Computed values

rev-vdW-DF2 gives the band of the Ru-C stretch of CH bonded to two C and Ru (one mode per cell) at the reacting site before the step O-Ru(C5H5)* + H2O + H2O → O-Ru(OH)* + CpH + H2O (earlier: RuCp2 binds at O-H and loses Cp as CpH) on α-cristobalite SiO2(101) with 4.9 single silanols per nm² (1.6 nm² cell) (remark: such values missed their lab check in r2SCAN+rVV10; less sure, as it couples to atoms that were held) a harmonic wavenumber of 447 cm-1.